DFT results

Q: What does r2SCAN+rVV10 give for initially bare Pt(111), after adsorbing 11.2 I per nm² (0.80 nm² cell) (remark: a rebuilt layer, which a real surface needn't reach; from a provisional projection; r2SCAN+rVV10's magnetism here may be an artefact)?
A: The mean ICOHP in the starting surface of the platinum–platinum back bonds that remain intact, surface Pt subsequently bonded to 1 added I is -1.08 eV and the mean ICOHP per intact Pt–Pt back bond in the modified surface, surface Pt carrying 1 added I is -1.06 eV.